Computed values

Formula & Case & Functional & Remark & Trap energy ET − EV for the 0/-1 transition, with respect to the Si₀.₇₅Ge₀.₂₅ valence band [eV] \\
\hline
O interstitial at the SiO₂/Si₀.₇₅Ge₀.₂₅(110) interface (Si₀.₇₅Ge₀.₂₅ strained to Si) & 3.3 Å into the amorphous SiO2 from interface 1, bonded to 2 Si at charge 0, bonded to 2 Si at charge -2 & HISS & one site in one model; its rebonding leaves an atom further out short of a bond; the same calculation in HSE06 missed its lab check & 0.56 \\